First-principles data

Within DFT (PBEsol), ThCr2Ge2 (I4/mmm) (under an applied pressure of 7.5 GPa) is found to have a (V − V_0)/V_0 of -5.298 %. Within r2SCAN meta-GGA, AgCuCl6 (R-3) (at 4.5 GPa) is found to have a (V − V_0)/V_0 of -11.37 %. Within DFT (PBEsol), CdO (P63mc) (at 4 GPa) is found to have a (V − V_0)/V_0 of -3.457 %. Within DFT (PBEsol), CoNi4Al5 (P3m1) (under an applied pressure of 2 GPa) is found to have a (V − V_0)/V_0 of -1.365 %. AlSb (R-3m) (under an applied pressure of 2 GPa) was studied in r2SCAN meta-GGA, where its (V − V_0)/V_0 equals -3.135 %. Ti2SnSe6 (P-31m) (under an applied pressure of 2 GPa) was studied in r²SCAN+D3(BJ), where its (V − V_0)/V_0 equals -5.013 %. VPt2S6 (P-3m1) (under an applied pressure of 8 GPa) was studied in rev-vdW-DF2, where its (V − V_0)/V_0 equals -11.32 %. Within r2SCAN meta-GGA, Zr4MoGa3 (I4/mcm) (under an applied pressure of 8 GPa) is found to have a (V − V_0)/V_0 of -5.341 %. Within HSE06 hybrid DFT, InAl4PSb4 (I-4) (at 1 GPa) is found to have a (V − V_0)/V_0 of -1.618 %. Within r2SCAN meta-GGA, Mg2Pt2ZnIn (P-4m2) (under an applied pressure of 2 GPa) is found to have a (V − V_0)/V_0 of -2.059 %. Within HSE06+D3, CS14 (R-3m) (under an applied pressure of 1 GPa) is found to have a (V − V_0)/V_0 of -10.88 %. Within r2SCAN meta-GGA, Mn2CoGe (F-43m) (under an applied pressure of 8 GPa) (remark: doubtful: the cells may be in different spin or electronic states, so their differences needn't come from the stated change) is found to have a (V − V_0)/V_0 of -12.69 %. Co3Ni4 (I4/mmm) (under an applied pressure of 4 GPa) was studied in DFT (PBEsol), where its (V − V_0)/V_0 equals -1.626 %. Within r2SCAN meta-GGA, Sc2TiInO6 (R3) (under an applied pressure of 6 GPa) is found to have a (V − V_0)/V_0 of -2.987 %. Within HSE06+D3, Mg3Sn2ZnO6 (P4mm) (at 4.5 GPa) is found to have a (V − V_0)/V_0 of -14.20 %. Within DFT (PBEsol), Eu2Rh2Al8SiGe3 (I4mm) (at 4 GPa) is found to have a (V − V_0)/V_0 of -3.798 %.